Simulation summary

ωB97M-V/SMD//B3LYP-D4 run on the aqueous cleavage of the Zn-O bond of Zn(OH)(H2O)2-OZn(OH)(H2O)2 (a cluster model of an oxide of In, Ga, Zn or Sn, such as IGZO or ITO) by water (helped by NH3), 3 further explicit waters, etchant at 1 mol/L, hydrolysis (remark: this method missed its lab check; includes the metal's uptake of water; the metal may hold too few waters; forms with a further bridge, which can be much lower, were left out) finished: transition-state electronic energy for Zn–O bond cleavage relative to separated reactants = -59.2 kJ mol⁻¹